Computed values

Q: What does r2SCAN+rVV10 give for C4H10ClNO2 (No. 14)?
A: The average net Bader charge per C atom is 0.59 e, the average net Bader charge per H atom is 0.20 e, the average net Bader charge per O atom is -1.20 e, the average net Bader charge per N atom is -1.14 e and the average net Bader charge per Cl atom is -0.77 e.

Q: What does r2SCAN+rVV10 give for Al(SH)S (No. 36)?
A: The average net Bader charge per Al atom is 2.37 e, the average net Bader charge per H atom is 0.02 e and the average net Bader charge per S atom is -1.20 e.

Task: estimate the r²SCAN result for Rh2AuIn intermetallic (No. 225).
Answer: average net Bader charge per Rh atom -0.23 e, average net Bader charge per Au atom -0.34 e and average net Bader charge per In atom 0.79 e

Q: What does r²SCAN give for CrFe3 (Cmmm)?
A: The average net Bader charge per Cr atom is 0.22 e and the average net Bader charge per Fe atom is -0.07 e.